Computed values

Calculations on the reaction Ru(tmm)(CO)3 → Ru(tmm)(CO)2* + CO (Ru(tmm)(CO)3 = tricarbonyl(trimethylenemethane)ruthenium) at a full inhibitor layer of butyl(dimethylamino)dimethylsilane (bound by SiMe2(nBu)(NMe2) + H* → SiC6H15* + C2H7N; 0.7 per nm²) on methylated amorphous SiO₂ with 2.8 Si-CH₃/nm² and 1.4 OH/nm² (model of SiOCH) (surface cell area 1.45 nm², p = 10 Pa) with transition-state theory on r²SCAN+rVV10 (remark: not checked against measurements; one patch of a glass that a learned potential made; the slab may have a lower form; with estimated vibrations) yield an activation energy from the local Arrhenius slope for gaseous product desorption at 250 °C of 0.21 eV, a log10(ν_des / s⁻¹) of the gaseous product at 250 °C of 14.0 and a lg(k_des/s⁻¹) for gaseous product desorption, T = 250 °C of 12.0.